First-principles data

When S on the N site (SN) (next to 3 Al and 1 Ga) in Al1 Ga2 N3 [P3m1] (1 of 12 replaced) is calculated with r²SCAN (remark: doubtful: it includes the strain energy of another functional's geometry), the substitution energy is 2.7 eV. We ran PET-OMAD-S (machine-learned potential) on the (112̄0) facet of Cd1 Hg1 Te2 [R3m] (film thickness 7.1 Å) and found that its surface energy γ is 0.2 J/m^2. When the (110) surface of Al2Pd3 [I4/mmm] (4.4 Å film) is calculated with PBE (remark: doubtful), the density of states within about 0.2 eV of the Fermi energy is 0.489 states/eV per atom. When Cd substituting for Al (site 1 of 5) in NbWAl10 [P312] (2.5% Cd) is calculated with SCAN (remark: doubtful), the density of states within about 0.4 eV of the Fermi energy is 0.320 states/eV per atom. We ran PBE+D3(BJ) on Sb on the Mo site (SbMo) in 2H-MoSe₂ [P6₃/mmc] (doped at 1 in 8, biaxially strained by +3% in the (0001) plane) and found that its unit-cell parameter a is 3.377 Å, its unit cell dimension c is 12.54 Å, its average bond length at the dopant site (6 nearest neighbors) is 2.679 Å and its relative change in volume per atom is -0.302 %. When a two-dimensional crystal of La1 Lu1 Te6 [Amm2] (1 ML) is calculated with optB88-vdW, the density of states within about 0.2 eV of the Fermi energy is 0.230 states/eV per atom. We ran r2SCAN+D3(BJ) on Bi2 Te3 [R3̄m] (remark: doubtful: it includes the strain energy of another functional's geometry) and found that its E_f is -0.3 eV/atom. Experiment gives it a formation enthalpy of -77.4 kJ/mol, or -0.16 eV/atom (298 K). We ran LDA on a neutral H interstitial in C [I41/amd] (under -1% of biaxial strain in the (001) plane, 32-atom cell) and found that its theoretical largest energy gap near the Fermi level is 1.698 eV and its theoretical HOMO-LUMO energy gap ΔE_HL is 0.000 eV. In the lab, undoped C (diamond) shows a band gap of 5.5 eV (indirect, CVD diamond, EELS). When the (100) surface of TiNiSi2 [Pmn21] (9.5 Å film) is calculated with LDA, the work function is 4.5 eV. When FeGe2 [I4/mcm] is calculated with PBEsol (remark: not the ground state), the total magnetic moment per atom is 0.4 μB per atom. When C1 Ge3 Si2 [Cm] is calculated with LAK, the density of states within about 0.4 eV of the Fermi energy is 0.082 states/eV per atom. We ran LDA on the (110) surface of MnCo2Ni [Pmm2] (8.2 Å film) (remark: doubtful: it includes the strain energy of another functional's geometry) and found that its surface energy γ is 2.9 J/m^2. We ran PBE+D3 on a two-dimensional crystal of 1T-SnSSe (4 layers thick) (remark: doubtful) and found that its CBM depth below vacuum is 5.1 eV. When Co on the Cu site (CoCu) (site 1 of 2) in Cu2 Hf1 S4 Zn1 [I4̄] (1 of 8 replaced) is calculated with PBEsol, the unit-cell parameter a is 5.313 Å, the unit cell dimension c is 10.83 Å, the average bond length at the dopant site (4 nearest neighbors) is 2.238 Å and the relative change in volume per atom is -0.560 %. We ran PET-OMat-S (machine-learned potential) on the (1 0 0) facet of Al4 Pd1 Zn1 [I422] (film thickness 6.2 Å) and found that its surface energy γ is 0.9 J/m^2. We ran LDA on a two-dimensional crystal of Hf1 S2 [P6₃/mmc] (2 layers thick) and found that its VBM depth below vacuum is 6.7 eV.